With MACE-MPA-0 (machine-learned potential), we obtain for Ba2CoNbO6 (P4/mmm) a lowest zone-centre optic mode frequency (negative when imaginary) of -128.7 cm⁻¹.
Calculations on SrPbSnTiO<sub>6</sub> (I-4) ((100) in-plane biaxial strain of +1.5%, no out-of-plane cell relaxation) with HSE06 hybrid DFT yield a theoretical minimum direct band gap of 4.269 eV.